Simulation summary

When the gas-phase DEA reaction CHFBrI + e⁻ → CHFBr + I⁻ is calculated with PBE0-D3(BJ)//ωB97X-D3(BJ) (remark: not checked against measurements), the reaction threshold energy from thermochemistry at 0 K is -0.92 eV.
We ran HSE06 on an Al atom occupying a Si lattice site in 4H-carborundum in P63mc, hexagonal (4H polytype, charge 0, spin 1/2, on the hexagonal site of Si, about C1 symmetry, nucleus: Al with 4 C at 1.97 to 2.01 Å, part of the defect, 2.01 Å from the atom with the most spin) (remark: the cell is far too small for this state; sensitive to the k-mesh; rough, as it's sensitive to the k-mesh; the isotropic part lacks core polarization) and found that its a_iso(²⁷Al) is -20.4 MHz and its ²⁷Al anisotropic hyperfine constant b (A∥ = a + 2b) is 4.61 MHz.
When gaseous BaBr⁺ (singlet, cation of: barium monobromide) is calculated with ωB97X-D3(BJ), the d(Ba–Br) is 2.684 Å.
When benzaldehyde adsorbed on amorphous SiO2 with 2.1 OSiMe3 and 2.1 OH per nm² (coverage 0.69 per nm², reacted: C8H9O (with CH3 from the surface, on Si)) is calculated with ωB97M-V//r2SCAN+rVV10 (remark: not checked against measurements; one small patch, and a learned potential made the glass; the surface is metastable, as it has a lower form; other products may be lower), the ΔE_ads, reactive, from the gas phase (exothermic < 0) is -1.96 eV.
When the reaction O-H* + Hf(NMe2)4 → O-Hf(NMe2)3* + HNMe2 (Hf(NMe2)4 = tetrakis(dimethylamido)hafnium) at a full inhibitor layer of ethanethiol (bound by EtSH + OH* → C2H5S* + H2O; 3.3 per nm²), less one molecule per cell, on amorphous HfO2 surface with an OH density of 6.7 nm⁻² (1.19 nm² supercell) is calculated with r2SCAN+rVV10 (remark: an unconfirmed saddle; one patch of a glass that a learned potential made), the H–N distance between the reacting atoms in the transition state is 1.03 Å, the Hf–O distance between the reacting atoms in the transition state is 3.15 Å, the O–H distance between the reacting atoms in the transition state is 1.84 Å and the Hf–N distance between the reacting atoms in the transition state is 2.34 Å.
We ran rev-vdW-DF2//r2SCAN+rVV10 on the reaction Cl* + H* → HCl(g) (recombinative desorption) at facing atoms of two dimer rows (Ge-Cl and Ge-H) on (001)-(2×1) surface of Si, clean away from the reaction site (2.36 nm² surface cell) (remark: not checked against measurements; a state with two lone dangling bonds may have a lower, spin-polarized form) and found that its reaction energy including product desorption is 1.30 eV, its energy change of reaction up to the adsorbed products is 0.92 eV and its energy required to desorb the gaseous product is 0.38 eV.
We ran transition-state theory on r2SCAN+rVV10 on (1,3-cyclohexadiene)(p-cymene)ruthenium adsorbed on a full inhibitor layer of aniline (bound by aniline → C6H6N* + ½ H2; 1.9 per nm²) on bare Ru(0001) (1.57 nm² cell, gas at 10 Pa) (remark: not checked against measurements; with estimated vibrations) and found that its log10 θeq of the intact molecule at 250 °C, neglecting reactions is -4.3.
We ran r2SCAN+rVV10 on ZrO2 with the monoclinic P21/c structure and dual cation substitution by La (12.5%) and Ta (12.5%) (no applied stress, one SQS realization with cell contents Zr24La4Ta4O64) and found that its mass per unit volume is 6.516 g/cm³ and its effective phonon frequency of the polar modes is 317 cm⁻¹.
When the band of the Si-Cl stretch of Cl bonded to Si (2 modes per cell) at the reacting site after the step SiH2Cl2(g) → SiH2Cl* + Cl* (at the two atoms of one dimer (bare Si and bare Sn)) on otherwise H-passivated Si(001)-(2×1) surface (cell area 2.4 nm²) is calculated with r2SCAN+rVV10 (remark: the product may have lower forms), the intensity-weighted ⟨ν̃_harm⟩ is 534 cm⁻¹ and the vibrational wavenumber in the harmonic approximation with hydrogen exchanged for deuterium is 522 cm⁻¹.
When layered hexagonal (held flat) Al0.83Sc0.17N with In on 12.5% of the cation sites (stress-free, one quasi-random Al34Sc8In6N48 cell) is calculated with HSE06 on r2SCAN+rVV10 geometries (remark: not checked against measurements), the relative energy with respect to the wurtzite phase is 194.9 meV per formula unit.
We ran harmonic transition-state theory on r2SCAN+rVV10//rev-vdW-DF2 on the reaction W(C6H6)2* → W(cyclo[CCHCHCHCHCH])(C6H6)* + H* on Si-terminated tetragonal WSi2(112) (remark: the same calculation in rev-vdW-DF2 missed its lab check on barriers; the barrier may be too low, as DFT didn't follow the whole path; the barrier may be far too high, as the path may not begin at the reactant's lowest pose; no saddle, as the path falls straight to the products) and found that its log10(k1/s⁻¹), forward step, T = 200 °C is 10.4, its log10(k1/s⁻¹), forward step, T = 300 °C is 10.8, its log10(k1/s⁻¹), forward step, T = 400 °C is 11.1, its log₁₀(k_−1/s⁻¹), reverse step, per site with θ = 1 for each reacting adsorbate, T = 300 °C is -12.1 and its log10 of the reactive sticking coefficient at 300 °C is 0.0.
We ran r2SCAN+rVV10 on rescaled rev-vdW-DF2 geometries on subsurface interstitial N under the Al-terminated Al3Ta(110) surface (1.4 N atoms/nm², most stable site 2.15 to 4.3 Å deep) (remark: the same calculation in rev-vdW-DF2 missed its lab check on pure metals) and found that its reaction energy ΔE for NH3(g) → absorbed N + 3/2 H2(g) (ΔE < 0 exothermic) is 1.37 eV and its energy relative to adsorbed N is 1.26 eV.
When a Zn atom (neighbours O at 1.96, 2.08 and 2.08 Å; nearest metal Zn at 2.75 Å; 1.72 Å from the defect) with the most spin in its sphere at an O vacancy (charge +1; the missing O was bonded to 1 Ga and 2 Zn; nearest metals Zn at 1.7 Å, Ga at 1.9 Å, Zn at 2.5 Å, Zn at 3.4 Å and Zn at 3.4 Å) in non-crystalline Ga-Zn oxide of metal composition Ga:Zn = 1:2 is calculated with r2SCAN (remark: a learned potential made the glass; this form is never the stable one in HSE06), the Ns↑ − Ns↓ in the atom's PAW sphere is 0.075 electrons, the p-orbital spin population in the atom's PAW sphere is 0.058 electrons and the spin-up minus spin-down d occupation in the atom's PAW sphere is -0.005 electrons.
When the gas-phase reaction CrO2(OiPr)2 → CrO2H(OiPr) + Me2CO is calculated with PBE0-D3(BJ), the modulus of the imaginary harmonic frequency of the transition structure is 239 cm⁻¹, the length of the C-H bond being cleaved at the first-order saddle point is 1.903 Å, the length of the Cr-O bond being cleaved at the first-order saddle point is 2.151 Å and the interatomic distance between chromium and hydrogen in the transition state, for the bond that forms is 1.604 Å.
We ran PBEsol on random substitution of nitrogen by chlorine in zirconium(III) nitride in Fm-3m, cubic (concentration 6% on the nitrogen sublattice, 2.9 per 100 sites overall) and found that its r.m.s. atomic displacement √⟨u²⟩ relative to the lattice sites is 0.10 Å and its largest principal strain against the perfect crystal at equal volume (in any cell, uncertain by up to 2 points) is 0.3 %.
When P on Al's site in wurtzite AlN in P63mc (charge +1, spin 1/2, about Cs symmetry, nucleus: Al with 4 N at 1.88 to 1.90 Å, 5.18 Å from the atom with the most spin, mean of 2 alike) is calculated with DD-PBE0 on HSE06 geometries (remark: this charge is never the stable one; the isotropic part lacks core polarization), the a_iso(²⁷Al) is 12.7 MHz and the ²⁷Al anisotropic hyperfine constant b (A∥ = a + 2b) is 0.56 MHz.